Calculated properties

We ran RPA@r2SCAN on ordered Ba0.5Sr0.5GaSi [Pmm2, No. 25] and found that its energy of mixing from SrGaSi and BaGaSi in the P-6m2 structure is 9.030 meV/atom.